We ran GGA-PBEsol on Vac_{Sc}^× in tetragonal Ir3RuSc4 (space group I4/mmm) (32-atom cell, from the pure elements) (remark: doubtful) and found that its defect formation enthalpy ΔHf is 5.14 eV.
When a neutral Se vacancy (6-fold site) in KCu3Se2 (space group C2/m) (36-atom cell, from the pure elements) is calculated with LDA (remark: doubtful: it includes the strain energy of another functional's geometry), the defect formation enthalpy ΔHf is 2.35 eV.
We ran rVV10 on Vac_{Pt}^× (site 1 of 2) in trigonal Pt2Ta2ZrSe10 (space group P3m1) (45-atom cell, from the pure elements) and found that its defect formation enthalpy ΔHf is 2.86 eV.
When Vac_{Ti}^× in monoclinic Ti2Lu2O7 (space group C2/m) (33-atom cell, from the pure elements) is calculated with r²SCAN, the defect formation enthalpy ΔHf is 16.66 eV.
When Sc_{Mo}^× (next to 6 Mo and 2 Sc) in orthorhombic Mo5Sc (space group Cmmm) (36-atom cell, Sc-rich) is calculated with mBEEF (remark: doubtful: it includes the strain energy of another functional's geometry), the defect formation enthalpy ΔHf is 0.82 eV.
We ran r2SCAN+D4 on Vac_{Zn}^× in orthorhombic Zn3Ag4 (space group Cmmm) (28-atom cell, Zn-rich) (remark: doubtful) and found that its defect formation enthalpy ΔHf is 0.53 eV.
When Pd_{Zn}^× in tetragonal ZnPd6W (space group P4/mmm) (32-atom cell, from the pure elements) is calculated with PET-OMAD-S (machine-learned potential), the defect formation enthalpy ΔHf is 1.35 eV.
When Vac_{Pt}^× in cubic Cu4PtLa (space group F-43m) (24-atom cell, from the pure elements) is calculated with optB88-vdW (remark: doubtful: it includes the strain energy of another functional's geometry), the defect formation enthalpy ΔHf is 1.95 eV.
We ran r2SCAN+D3(BJ) on Vac_{Ga}^× (site 1 of 7) in monoclinic Ga7P3AsSb3 (space group Cm) (42-atom cell, from the pure elements) (remark: doubtful) and found that its defect formation enthalpy ΔHf is 1.81 eV.
We ran LDA on Sr_{Cs}^× in tetragonal Bi2MgSrCs2 (space group P-4m2) (24-atom cell, from the pure elements) (remark: doubtful: it includes the strain energy of another functional's geometry) and found that its defect formation enthalpy ΔHf is 0.68 eV.
We ran SevenNet-0 (machine-learned potential) on Vac_{Ca}^× (site 1 of 3) in rhombohedral Ca5Sr3 (space group R-3m) (32-atom cell, Ca-rich) and found that its defect formation enthalpy ΔHf is 0.64 eV.
We ran r2SCAN+rVV10 on Al_{Ni}^× in monoclinic Al9Ni2 (space group P21/c) (44-atom cell, Al-rich) and found that its defect formation enthalpy ΔHf is 1.41 eV.
When Au_{Sc}^× (next to 8 Au) in orthorhombic Au3PtSc4 (space group Pmmm) (32-atom cell, from the pure elements) is calculated with GGA-PBEsol, the defect formation enthalpy ΔHf is 0.43 eV.
When Cl_{Tc}^× in monoclinic TcCl3 (space group C2/m) (32-atom cell, Cl-rich) is calculated with HSE (remark: doubtful: it includes the strain energy of another functional's geometry), the defect formation enthalpy ΔHf is 2.33 eV.
When a neutral Sr-on-Ba antisite (site 1 of 2) in Ba2SrPbSe4 (space group P2/m) (32-atom cell, from the pure elements) is calculated with r²SCAN, the defect formation enthalpy ΔHf is 0.04 eV.
We ran PET-MAD-S 1.6 (machine-learned potential) on Y_{Sn}^× (12-fold site) in tetragonal Sn3Y2Sb (space group I41/amd) (24-atom cell, from the pure elements) and found that its defect formation enthalpy ΔHf is 0.65 eV.
We ran r²SCAN on a neutral Zn interstitial in MgLa2Zn3Al4 (space group P-4m2) (30-atom cell, from the pure elements) and found that its defect formation enthalpy ΔHf is 1.48 eV.
When Vac_{La}^× (site 3 of 3) in tetragonal Au4La3Sr (space group P4/mmm) (32-atom cell, from the pure elements) is calculated with GGA-PBEsol, the defect formation enthalpy ΔHf is 1.86 eV.
When Ta_{Sb}^× in tetragonal TaTi5Sb2 (space group P-4m2) (32-atom cell, from the pure elements) is calculated with PET-MAD-S 1.6 (machine-learned potential), the defect formation enthalpy ΔHf is 1.66 eV.
When a neutral P-on-N antisite (site 1 of 2) in Ga6N2P3As (space group P3m1) (36-atom cell, from the pure elements) is calculated with LDA (remark: doubtful: it includes the strain energy of another functional's geometry), the defect formation enthalpy ΔHf is -0.80 eV.
When Vac_{Sb}^× (site 6 of 8) in monoclinic Al3In5Sb8 (space group Cm) (48-atom cell, from the pure elements) is calculated with LDA (remark: doubtful: it includes the strain energy of another functional's geometry), the defect formation enthalpy ΔHf is 2.50 eV.
We ran SG4 on Al_{Ga}^× (site 2 of 7) in rhombohedral AlGa7AsSb7 (space group R3m) (48-atom cell, from the pure elements) (remark: doubtful: it includes the strain energy of another functional's geometry) and found that its defect formation enthalpy ΔHf is 0.11 eV.
When Vac_{Cu}^× in tetragonal GaMnCu2Se4 (space group I-42m) (32-atom cell, from the pure elements) is calculated with MACE-MPA-0 (machine-learned potential), the defect formation enthalpy ΔHf is 0.82 eV.
When H_{i}^× in rhombohedral Ba2NH (space group R3m) (28-atom cell, from the pure elements) is calculated with GGA-PBEsol, the defect formation enthalpy ΔHf is -0.11 eV.